Simulation summary

Within optB88-vdW, a neutral Ge vacancy (next to 2 S, 3 Se and 1 Te) in Ge3SSeTe (P1) (36-atom cell) is found to have a theoretical maximum gap around the Fermi energy of 0.475 eV and a theoretical electronic gap between occupied and empty levels of 0.000 eV. A neutral Se-on-S antisite (site 2 of 2) in Cd6S2SeTe3 (No. 8) (36-atom cell) was studied in sX-LDA, where its theoretical maximum gap around the Fermi energy equals 0.960 eV and its theoretical electronic gap between occupied and empty levels equals 0.960 eV.